First-principles data

DFT-r2SCAN gives Cu₂In₂S₃Te (space group C2, No. 5) a d_min(Cu–first shell) of 2.309 angstrom and a longest center-to-vertex distance in the Cu coordination polyhedron of 2.594 angstrom.
DFT-PBEsol gives LaCuSnS₃ (space group P2₁/m, No. 11) a d_min(Cu–first shell) of 2.309 angstrom and a longest center-to-vertex distance in the Cu coordination polyhedron of 2.450 angstrom.
DFT-HSE06 predicts that Ca2Cu4Te3Se (space group Cm) has a d_min(Cu–first shell) of 2.499 angstrom and a longest center-to-vertex distance in the Cu coordination polyhedron of 2.939 angstrom.
DFT-r2SCAN predicts that Ir2Rh2Cu (space group Cm) has a d_min(Cu–first shell) of 2.652 angstrom and a longest center-to-vertex distance in the Cu coordination polyhedron of 2.690 angstrom.
DFT-HSE06 gives Cu₂NiSiO₄ (space group P2/m, No. 10) a d_min(Cu–first shell) of 1.854 angstrom and a longest center-to-vertex distance in the Cu coordination polyhedron of 1.859 angstrom.